Computed values

According to DFT-r2SCAN, AcPdBi₂ in #129 has a volumetric mass density of 10.54 g/cm3, a decomposition energy (negative if stable) of 19 meV atom⁻¹, an E_coh of 3.83 eV atom⁻¹ and a density of states at the Fermi energy of 0.66 per eV per atom.
At the VASP (LDA) level, thallium ejected from its lattice site in GaAs under an applied strain of −1.5% shows a displacement threshold T_d of 12.9 eV, a threshold electron beam energy for displacement damage of 708 keV, a vacancy–interstitial pair formation energy of 5.04 eV and an Ω_rel (pair) of -5.92 Å^3.